Compound  Space group  Theory  Signed distance to the hull of all other phases (positive above) [meV atom⁻¹]
Ba(IO3)2  C2/c  PBE  -149
SnBr2  Pnnm  r²SCAN+rVV10  55